{"compound": "hydroxylated α-cristobalite SiO2(101) (single silanols, 4.9 OH/nm²)", "system": "band of the O-O stretch of OH bonded to Hf and O (one mode per cell) at the reacting site after the step O-HfCl3* + H2O2 → O-HfCl2(OOH)* + HCl (earlier: HfCl4 binds at O-H and loses Cl as HCl), lateral cell size 1.6 nm²", "method": "rev-vdW-DF2", "remark": "the product may have lower forms", "mean length of the stretching bonds [Å]": 1.494}